With r2SCAN, we obtain for an O atom (neighbours Ga at 1.88 Å (which has 4 O), Zn at 2.03 Å (4 O), In at 2.24 Å (5 O), In at 2.30 Å (5 O); 3.74 Å from the defect) at an O vacancy holding two H (charge +1; as H2; the missing O was bonded to 2 In and 1 Ga; nearest metals In at 2.1 Å, Ga at 2.3 Å, In at 3.0 Å, Ga at 3.7 Å and Ga at 3.8 Å) in amorphous InGaZnO4 (remark: a learned potential made the glass; it may ionize in a larger cell; this form is never the stable one in HSE06) a s contribution to the local spin moment in the PAW sphere of 0.007 electrons and a p contribution to the atom's net spin in its projector augmented-wave (PAW) sphere of 0.027 electrons. Calculations on water attack on cluster-modeled SiO2 (Si(OH)2F-OSiH3) with Si-O bond rupture in aqueous solution (in pure water, 3 extra waters treated explicitly, associative pathway other than the most favorable one found) with LC-ωPBE-D3(BJ)/SMD//B3LYP-D4 (remark: this method missed its lab check) yield a largest free energy barrier at 25 °C measured from the reactants or any preceding minimum of 64.5 kJ mol⁻¹. Calculations on HfCl4 adsorbed on a full inhibitor layer of pyrrole (bound by pyrrole → C4H4N* + ½ H2; 4.0 per nm²) on clean (111) facet of Cu (1.48 nm² surface unit cell) with rev-vdW-DF2//r²SCAN+rVV10 (remark: not checked against measurements; the inhibitors move aside, over an unknown barrier) yield a molecular adsorption energy, E(surface + molecule) − E(surface) − E(molecule) of -0.90 eV. Calculations on HCl/a-HfO2, clean amorphous surface (coverage 0.84 per nm², reacted: split into Cl (on Hf) and H (on O), 1 Cl-H bond opened) with HSE06-D3//r²SCAN+rVV10 (remark: not checked against measurements; one small patch, and a learned potential made the glass; other products may be lower) yield an energy change on reactive adsorption of the gas-phase molecule (negative if exothermic) of -2.79 eV. Calculations on an O vacancy in a stack of orthorhombic Hf0.5Zr0.5O2 between TiN(111) electrodes (in orthorhombic Hf0.5Zr0.5O2, 4.4 Å from the outermost electrode plane at interface 1, site coordinated by 2 Hf and 1 Zr, 6.3×10¹³ cm⁻²) with LAK (remark: one site in one model) yield a Bader charge transfer from defect to electrode, in electrons gained by the electrode of 0.02. Calculations on rhombohedral Y4Rh9Si5 (R-3m) (relaxed using the r2SCAN functional) with r²SCAN + SOC + Boltzmann transport with a constant relaxation time (remark: the same calculation in r2SCAN missed its lab check on Hall coefficients for a constant mean free path; so anisotropic that a polycrystal's value can lie far from the mean) yield an ordinary R_H (B ∥ a, B → 0, 295 K) of 4.32 ×10⁻¹⁰ m³/C, a low-field ordinary Hall coefficient R_H at 295 K for B ∥ c of 8.50 ×10⁻¹⁰ m³/C and an ordinary Hall coefficient R_0 in the weak-field limit at 295 K, averaged over directions (negative for electron-like carriers) of 5.71 ×10⁻¹⁰ m³/C. With scalar-relativistic r²SCAN, we obtain for the isolated neutral Mo–Cs diatomic system (spin-polarized (unrestricted), lowest state found) a ⟨S**2⟩ at r = 2.4 Å of 8.85, a ⟨S**2⟩ at r = 2.6 Å of 8.89, a ⟨S**2⟩ at r = 2.8 Å of 8.91 and a ⟨S**2⟩ at r = 3 Å of 8.93. Calculations on the ligand transfer F* + TiCl4 → Cl* + TiFCl3, which hands Cl to the added Hf atom (originally bonded to 6 F) on HfF4(100) with a single extra HfF4 formula unit (surface unit cell of 1.52 nm²) with r²SCAN+rVV10 yield a length of the newly formed Cl-Hf bond in the product of 2.31 Å. Calculations on H2O(a) → OH(a) + H(a) on the Si-terminated (110) face of Mo5Si3 with harmonic transition-state theory on optB88-vdW//rev-vdW-DF2 (remark: the same calculation in rev-vdW-DF2 missed its lab check on barriers) yield a decadic logarithm of the forward rate coefficient in s⁻¹ at 200 °C of 7.3, a decadic logarithm of the forward rate coefficient in s⁻¹ at 300 °C of 8.1, a decadic logarithm of the forward rate coefficient in s⁻¹ at 400 °C of 8.6, a 300 °C reverse rate constant per site at unit coverages, log10(k/s⁻¹) of -1.4 and a log10 of the fraction of gas-phase collisions with the surface that lead to reaction at 300 °C of -3.6. With optB88-vdW//rev-vdW-DF2, we obtain for the reaction Ta(CH3CH(CH2)CH3)Cl4* → TaCl4* + CH3CH(CH2)CH3* on Al-terminated Al3Ta(110) (remark: this method puts whole depositions too far uphill; the program warned about an electronic state) a Δ_rE for separately adsorbed species of -1.00 eV. Calculations on the dissociative attachment process e + RhHCl2 → H⁻ + RhCl2 in the gas phase with B2GP-PLYP-D3(BJ)//ωB97X-D3(BJ) (remark: not checked against measurements; a ground state's spin is unsure) yield a thermodynamic threshold (T = 0 K) of 1.81 eV. With B2GP-PLYP-D3(BJ)//ωB97X-D3(BJ), we obtain for the gas-phase dissociative electron attachment e⁻ + ScMe → Sc + CH3⁻ (remark: not checked against measurements) a thermodynamic threshold (T = 0 K) of 2.23 eV.